At the HSE06 hybrid DFT level, Na2HgGeSe4 (space group I-42m) shows an enthalpy of formation of -0.7 eV/atom. According to r2SCAN meta-GGA, MgV₂I₆ (space group C2/m) (remark: doubtful: it includes the strain energy of another functional's geometry) has an enthalpy of formation of -1.1 eV/atom. According to r2SCAN+SOC, Ta₂Al₃Si (space group Fmmm) has an enthalpy of formation of 0.0 eV/atom. At the r2SCAN meta-GGA level, ZnCd₃STe₃ (space group Cm) shows an enthalpy of formation of -0.6 eV/atom. At the r2SCAN+rVV10 level, Mg₂Pd (space group P-3m1) shows an enthalpy of formation of -0.5 eV/atom. At the rVV10 level, Mo4S3SeTe4 (space group P3m1) shows an enthalpy of formation of -0.5 eV/atom. According to r2SCAN+rVV10, Sc6N3S2O (space group C2/m) has an enthalpy of formation of -2.4 eV/atom. According to DFT (PBEsol), ordered Hf₀.₅Zr₁.₅Ag (space group P4mm) has an enthalpy of formation of -0.1 eV/atom. At the DFT-LDA level, Ba₂Sr₂O₃ (space group Cmm2) shows an enthalpy of formation of -2.4 eV/atom. At the PET-MAD-S 1.6 (machine-learned potential) level, ordered Ba₀.₅Sr₀.₅Te (space group R-3m) shows an enthalpy of formation of -2.1 eV/atom. According to MS2, YHfGa₆ (space group P4/mmm) has an enthalpy of formation of -0.5 eV/atom. According to r2SCAN meta-GGA, CoNi₃V₂Si₆ (space group Fmm2) has an enthalpy of formation of -0.4 eV/atom. At the DFT (PBEsol) level, KClF₆ (space group R-3) shows an enthalpy of formation of -1.3 eV/atom. At the r2SCAN meta-GGA level, Cu₂B₂SSe₃ (space group C2) shows an enthalpy of formation of -0.3 eV/atom. At the PBEsol+SOC level, Au₂PdCuIn₂ (space group P-4m2) (remark: doubtful: it includes the strain energy of another functional's geometry) shows an enthalpy of formation of -0.1 eV/atom. At the PET-OMAD-S (machine-learned potential) level, Zr₂NbN (space group P6₃/mmc) shows an enthalpy of formation of -0.9 eV/atom. At the MACE-MPA-0 (machine-learned potential) level, La₂SnSe (space group P4/mmm) shows an enthalpy of formation of -1.4 eV/atom. At the DFT (PBEsol) level, Hf3TaO (space group Pm-3m) shows an enthalpy of formation of -1.0 eV/atom. At the r2SCAN+D3(BJ) level, MgHgGe2As4 (space group I-4) shows an enthalpy of formation of -0.2 eV/atom. According to DFT (PBEsol), Sc2CSe (space group P63/mmc) has an enthalpy of formation of -1.2 eV/atom. According to DFT-LDA, Sc₂O₂Te (space group P-3m1) has an enthalpy of formation of -3.0 eV/atom. According to BLYP, Ta₂Ti₂Ru (space group I4/mmm) has an enthalpy of formation of -0.2 eV/atom. According to SOGGA, Sc₂InAl₃N₆ (space group Pm) has an enthalpy of formation of -1.2 eV/atom. According to r2SCAN+rVV10, WCo (space group P4/mmm) has an enthalpy of formation of 0.2 eV/atom.